Calculated properties

DFT (r2SCAN) predicts that HfTaTi2O8 (Pmmm) (under biaxial strain of -1% in the (001) plane) has a cell parameter a of 3.045 Å, a unit-cell parameter b of 6.562 Å, a cell length c of 6.734 Å, a theoretical density of 7.197 g/cm³, a mean NN distance of 1.985 Å and a shortest Ti–X distance (X in the first shell) of 1.950 Å.
DFT (r2SCAN) predicts that TiW2NbC4 (Pmm2) (pressure: 5 GPa) has a cell parameter a of 2.955 Å, a unit-cell parameter b of 5.610 Å, a cell length c of 5.148 Å, a theoretical density of 10.83 g/cm³, a mean NN distance of 2.179 Å and a shortest Nb–X distance (X in the first shell) of 2.235 Å.
r²SCAN+D3(BJ) gives PbHgS2 (R3m) a cell parameter a of 3.966 Å, a cell length c of 20.62 Å, a theoretical density of 8.371 g/cm³, a mean NN distance of 2.804 Å, a shortest S–X distance (X in the first shell) of 2.725 Å and a longest S–X distance (X = first-shell neighbor) of 2.975 Å.
DFT (PBEsol) predicts that Mg3ZnSi2O8 (R-3m) has a cell parameter a of 5.761 Å, a cell length c of 13.95 Å, a theoretical density of 4.008 g/cm³ and a mean NN distance of 1.790 Å.